DFT results

Q: What does harmonic transition-state theory on optB88-vdW//rev-vdW-DF2 give for the surface reaction SiCl$_{2}$CH$_{3}$_ads → CH$_{3}$_ads + SiCl$_{2}$_ads over Mo(110) (remark: the same calculation in rev-vdW-DF2 missed its lab check on barriers; the barrier may be far too high, as the path may not begin at the reactant's lowest pose; further bonds break past the saddle)?
A: The log10 k$_{fwd}$ (s⁻¹) at 200 °C is -12.7, the log10 k$_{fwd}$ (s⁻¹) at 300 °C is -8.3, the log10 k$_{fwd}$ (s⁻¹) at 400 °C is -5.2 and the log10 k$_{b}$ (s⁻¹ per site, unit coverages) at 300 °C is -7.5.

Task: estimate the harmonic transition-state theory on optB88-vdW//rev-vdW-DF2 result for the reaction BCl2* → BCl* + Cl* on Ru(0001) precovered with 23.6 B per nm² (1.02 nm² cell) (remark: the same calculation in rev-vdW-DF2 missed its lab check on clean surfaces' barriers; the layer has a lower arrangement that the search missed; the barrier may be too high, as the path starts above the reactants' lowest state; the surface itself rearranges; the layer rearranges into a lower form than its reference; the search may have missed a lower arrangement of the layer).
Answer: log10 k$_{fwd}$ (s⁻¹) at 200 °C 6.1, log10 k$_{fwd}$ (s⁻¹) at 300 °C 7.2 and log10 k$_{fwd}$ (s⁻¹) at 400 °C 8.0